First-principles data

| Formula | Method | Zr-F distance in the transition state (breaking bond) [Å] | Al-F distance in the transition state (forming bond) [Å] | Magnitude of the transition state's imaginary frequency (rigid slab) [cm-1] | Net Bader charge on the adsorbate in the transition state [e] | Zero-point correction to the forward barrier [eV] |
|---|---|---|---|---|---|---|
| the reaction Al(N(CH3)2)3* + ZrF4* → Al(N(CH3)2)3F* + ZrF3* on Al-terminated D023-ZrAl3(110) | rev-vdW-DF2 | 3.40 | 2.02 | 37 | -2.03 | -0.02 |